Calculated properties

When ZnSc2GeN4 [I-42m] is calculated with DFT-PBEsol (remark: without LO-TO splitting), the highest phonon wavenumber at q = 0 (without LO–TO splitting) is 695 1/cm.
When Zr4HfMoN6 [C2/m] is calculated with DFT-PBEsol (remark: without LO-TO splitting), the highest phonon wavenumber at q = 0 (without LO–TO splitting) is 747 1/cm.